First-principles data

DD-RSH-CAM run on orthorhombic yttrium fluoride, H_F center, site 8d, coordination Y ×3, F ×8, d_avg = 2.55 Å (remark: the carriers may be the host's own; a charge may not be stable; the host's gap may be too wide) finished: transition level above valence band (0/-2) = 11.94 eV, transition level below conduction band (0/-2) = 1.58 eV, transition level above valence band (-2/-3) = 12.00 eV, transition level below conduction band (-2/-3) = 1.51 eV, transition level above valence band (-3/-4) = 12.44 eV, transition level below conduction band (-3/-4) = 1.08 eV
r²SCAN with HSE06 band edges run on zinc blende cadmium sulfide, Pd_i center (remark: a lower state may be missing; less sure for a partly filled d or f shell; a charge may not be stable) finished: transition level above valence band (+2/+1) = 0.20 eV, transition level below conduction band (+2/+1) = 1.90 eV
HISS run on monoclinic zirconia (space group P21/c), C_i center, μ_tot(q = +3) = 1 μB, μ_tot(q = +2) = 0 μB, q = +2 in a metastable atomic configuration (remark: one charge is never the lowest (negative U); this method missed its lab check) finished: transition level above valence band (+3/+2) = 3.19 eV, transition level below conduction band (+3/+2) = 2.94 eV
DD-r²SCAN run on rutile TiO2 (space group P42/mnm), Ir on Ti's site, net spin 2 μB at charge +3 and 3 μB at charge +2 (remark: the spin is unsure; depends on the cell's size; the host itself traps this carrier about as well) finished: transition level above valence band (+3/+2) = 0.46 eV, transition level below conduction band (+3/+2) = 3.01 eV